When Co3Si2 (space group R-3m) is calculated with MACE-MPA-0 (machine-learned potential), the formation energy is -0.4 eV per atom.
When BaCa$_{2}$Sb$_{2}$ (space group P$\bar{3}$m1) is calculated with PET-MAD-S 1.6+D3(BJ) (machine-learned potential), the formation energy is -1.3 eV per atom.